{"formula": "triclinic Ta2 W1", "sg": "P-1", "xc": "TM", "average DOS within approximately ±0.2 eV of the Fermi level [states/eV per atom]": 0.951}